## Nb4VRu5 in P4/mmm, tetragonal
r2SCAN results
Nb 4d partial density of states at the Fermi level per eV per Nb atom: 1.06
V 3d partial density of states at the Fermi level per eV per V atom: 0.88
Ru 4d partial density of states at the Fermi level per eV per Ru atom: 0.76

## Mg5ZrPd4 in P4/mmm, tetragonal
r2SCAN results
Zr 4d partial density of states at the Fermi level per eV per Zr atom: 1.17
Pd 4d partial density of states at the Fermi level per eV per Pd atom: 0.18

## ZrSiTe in P4/nmm
r²SCAN+rVV10 results
Zr 4d partial density of states at the Fermi level per eV per Zr atom: 0.35
Si 3p partial density of states at the Fermi level per eV per Si atom: 0.12
Te 5s partial density of states at the Fermi level per eV per Te atom: 0.006
Te 5p partial density of states at the Fermi level per eV per Te atom: 0.10

## LaYInAl in P4mm, tetragonal
r2SCAN results
La 5d partial density of states at the Fermi level per eV per La atom: 0.72
La 4f partial density of states at the Fermi level per eV per La atom: 0.12
Y 4d partial density of states at the Fermi level per eV per Y atom: 0.51
In 5s partial density of states at the Fermi level per eV per In atom: 0.062
In 5p partial density of states at the Fermi level per eV per In atom: 0.27
Al 3p partial density of states at the Fermi level per eV per Al atom: 0.25

## Sc2Co2AgZn5 in P4/mbm
r2SCAN results
Sc 3d partial density of states at the Fermi level per eV per Sc atom: 0.81
Co 3d partial density of states at the Fermi level per eV per Co atom: 0.67
Ag 4d partial density of states at the Fermi level per eV per Ag atom: 0.056
Zn 3d partial density of states at the Fermi level per eV per Zn atom: 0.012

## Yb5Co4Si14 in P21/c
r2SCAN results
Yb 5d partial density of states at the Fermi level per eV per Yb atom: 0.27
Yb 4f partial density of states at the Fermi level per eV per Yb atom: 2.23
Co 3d partial density of states at the Fermi level per eV per Co atom: 0.48
Si 3p partial density of states at the Fermi level per eV per Si atom: 0.14

## GeTeSe in Pmm2, orthorhombic
r²SCAN+rVV10 results
Ge 4s partial density of states at the Fermi level per eV per Ge atom: 0.11
Ge 4p partial density of states at the Fermi level per eV per Ge atom: 0.050
Te 5s partial density of states at the Fermi level per eV per Te atom: 0.005
Te 5p partial density of states at the Fermi level per eV per Te atom: 0.50
Se 4p partial density of states at the Fermi level per eV per Se atom: 0.14

## MgCuAl3 in Pnma, orthorhombic
r2SCAN results
Cu 3d partial density of states at the Fermi level per eV per Cu atom: 0.058
Al 3p partial density of states at the Fermi level per eV per Al atom: 0.25

## Y2Pd6P3 in P-62m
r2SCAN results
Y 4d partial density of states at the Fermi level per eV per Y atom: 0.49
Pd 4d partial density of states at the Fermi level per eV per Pd atom: 0.27
P 3p partial density of states at the Fermi level per eV per P atom: 0.34

## ZrNb3In2C2 in P3m1, trigonal
r2SCAN results
Zr 4d partial density of states at the Fermi level per eV per Zr atom: 0.45
Nb 4d partial density of states at the Fermi level per eV per Nb atom: 0.56
In 5s partial density of states at the Fermi level per eV per In atom: 0.009
In 5p partial density of states at the Fermi level per eV per In atom: 0.15
C 2p partial density of states at the Fermi level per eV per C atom: 0.059

## PdCu3Au2 in Cmmm
r2SCAN results
Pd 4d partial density of states at the Fermi level per eV per Pd atom: 0.19
Cu 3d partial density of states at the Fermi level per eV per Cu atom: 0.10
Au 5d partial density of states at the Fermi level per eV per Au atom: 0.064

## BaAg9Zn3 in C2/m
r2SCAN results
Ba 5d partial density of states at the Fermi level per eV per Ba atom: 0.80
Ag 4d partial density of states at the Fermi level per eV per Ag atom: 0.041
Zn 3d partial density of states at the Fermi level per eV per Zn atom: 0.007